{"compound": "Ni11CuSn2Te4", "space_group": "P4mm", "method": "DFT (PBEsol)", "average volume per atom [Å³/atom]": 15}
{"compound": "La4Mg3W3O18", "space_group": "C2", "method": "hybrid DFT (HSE06)", "E_f [eV per atom]": -2.9}
{"compound": "La12Ir5OsO36", "space_group": "P-1", "method": "DFT (r2SCAN)", "theoretical energy gap [eV]": 0.2}
{"compound": "Ag3Al5S9", "space_group": "Cc", "method": "DFT (r2SCAN)", "optical dielectric constant calculated with r2SCAN": 5.17}